First-principles data

Crystal	Space group	Method	Result
paraelectric RbH2PO4	I-42d	r2SCAN meta-GGA	quadrupole coupling size (H) 0.033 MHz; highest NQR line (H) 0.026 MHz; field gradient Vzz (P) 0.50 ×10²¹ V/m²; field gradient's asymmetry (P) 0.00; field gradient Vzz (O) 9.22 ×10²¹ V/m²; field gradient's asymmetry (O) 0.53
RbAg3Br4	I-42m	r²SCAN+rVV10	quadrupole coupling size (Br) 128 MHz; highest NQR line (Br) 71.3 MHz
TaNb2Mo	P4/mmm	r2SCAN meta-GGA	quadrupole coupling size (Nb) 4.42 MHz; highest NQR line (Nb) 0.737 MHz; field gradient Vzz (Mo) -1.79 ×10²¹ V/m²; field gradient's asymmetry (Mo) 0.00; quadrupole coupling size (Mo) 0.954 MHz; highest NQR line (Mo) 0.286 MHz
SrBiTeO6	P-31c	r2SCAN meta-GGA	quadrupole coupling size (Bi) 182 MHz; highest NQR line (Bi) 30.3 MHz; field gradient Vzz (Te) 2.77 ×10²¹ V/m²; field gradient's asymmetry (Te) 0.00; field gradient Vzz (O) 10.3 ×10²¹ V/m²; field gradient's asymmetry (O) 0.80